DFT results

1. SrAuOBr [Cmcm, No. 63]: PBE density 5.83 g/cm^3, energy relative to competing phases 28 meV/atom, cohesive energy per atom 3.87 eV per atom
2. SrBiO<sub>3</sub> [P2<sub>1</sub>/c, No. 14]: r²SCAN+D3 formation enthalpy -2.05 eV per atom
3. BaSiO2S [Pna21]: r²SCAN+rVV10 formation enthalpy -2.74 eV per atom
4. CsTaN2Br6 [R3m]: r²SCAN+rVV10 mean atomic volume 30.6 A^3/atom